First-principles data

Ru5Ge (space group Cmmm, orthorhombic), +1.5% shear deformation between [001] and [100]; PBEsol; N(E) within ~0.2 eV of E_F: 1.066 states/eV per atom; E_strain: 1.941 meV atom⁻¹; shear component of the stress tensor: 3.031 GPa
Hf2CoNiSi4 (space group Pm, monoclinic), same cell size and shape as Ti2CoNiSi4; PBEsol; N(E) within ~0.2 eV of E_F: 0.305 states/eV per atom
PdSe (space group P63/mmc); rVV10; N(E) within ~0.2 eV of E_F: 0.523 states/eV per atom; mean magnitude of the group velocity on the Fermi surface: 4.348 10⁵ m/s
Cu5Ge (space group C2/m, monoclinic), (100) plane strained biaxially by -1.2%; r2SCAN; N(E) within ~0.2 eV of E_F: 0.277 states/eV per atom; E_strain: 2.938 meV atom⁻¹; average in-plane normal stress (+ tensile, − compressive): -3.055 GPa
HfZr2Se6 (space group P-3m1, trigonal); PBEsol; N(E) within ~0.2 eV of E_F: 0.343 states/eV per atom
1T-TiSe2 (space group P-3m1, trigonal), [1-100] axis strained uniaxially by -0.75%; vdW-DF3-opt1; N(E) within ~0.2 eV of E_F: 0.309 states/eV per atom; mean magnitude of the group velocity on the Fermi surface: 3.540 10⁵ m/s
LaIr2GaSi (space group I4mm, tetragonal); HSE06; N(E) within ~0.2 eV of E_F: 0.345 states/eV per atom
PtBi2SnO6 (space group R3, rhombohedral), same cell size and shape as PtIn2SnO6; HSE06; N(E) within ~0.2 eV of E_F: 0.309 states/eV per atom
Rh7Au (space group Fm-3m, cubic); MS-PBEl; N(E) within ~0.2 eV of E_F: 1.448 states/eV per atom
ScRhIn5 (space group P4/mmm, tetragonal); v2-sregTM; N(E) within ~0.2 eV of E_F: 0.323 states/eV per atom
GdCu2P2 (space group I4/mmm, tetragonal); PBEsol; N(E) within ~0.2 eV of E_F: 0.339 states/eV per atom; near-E_F spin polarization: -4.42 %; largest single-site spin moment (m_max): 6.735 μB
Ti2Si (space group I4/mcm, tetragonal), same cell size and shape as V2Si; r2SCAN; N(E) within ~0.2 eV of E_F: 0.420 states/eV per atom